First-principles data

Hg-Hf-Ti compound HgHf₂Ti (P4/mmm) by DFT-LDA => min. optical phonon freq. at Γ (imag. as negative) 82.50 cm⁻¹